BEEF-vdW predicts that the Pb_{Sn} defect in gold tin arsenide (AuSnAs) in P3m1, no. 156 (1 in 9) (remark: doubtful: it includes the strain energy of another functional's geometry) has a substitution energy of 0.26 eV.
DFT-r2SCAN gives the Cu_{Sn} defect in NiAs-type PtSn in P6_3/mmc, no. 194 (1 in 16) a substitution energy of 1.36 eV.
DFT-r2SCAN gives the Cs_{Ba} defect in BaS3Te in Pnma, no. 62 (1 in 8) a substitution energy of 3.46 eV.
rVV10 gives the Te_{Ge} defect in orthorhombic copper germanate (1 in 6) (remark: not the ground state) a substitution energy of 3.06 eV.
PET-OMAD-S (machine-learned potential) predicts that the Ag_{Pd} defect in Ta-Pd-Cu compound TaPdCu4 in F-43m, no. 216 (1 in 4) has a substitution energy of 1.08 eV.
GAM predicts that the Cs_{Rb} defect in F4O2Rb2Te in I4/m, no. 87 (1 in 8) has a substitution energy of -0.01 eV.
DFT-PBEsol gives the Os_{Ir} defect in skutterudite iridium triarsenide (1 in 8) a substitution energy of 1.29 eV.
DFT-r2SCAN predicts that the Cr_{Cu} defect in copper(II) oxide in P4_2/mmc, no. 131 (1 in 16) has a substitution energy of -3.90 eV.